Calculated properties

crystal	system	functional	remark	infrared intensity per cell, sum of the two in-plane polarizations [km/mol]
SiO$_2$(101) (α-cristobalite, 4.9 single silanols/nm²)	band of the symmetric Hf-Cl stretch of Cl bonded to Hf (one mode per cell) at the reacting site after the step Zn-O-H* + HfCl4 → Zn-O-HfCl3* + HCl (earlier: ZnMe2 binds at O-H and loses Me as CH4, then H2O replaces the grafted group's Me with OH, releasing CH4), 1.6 nm² cell	GGA-PBEsol	not checked against measurements; the product may have lower forms; less sure, as it couples to atoms that were held; rough, from few k-points	26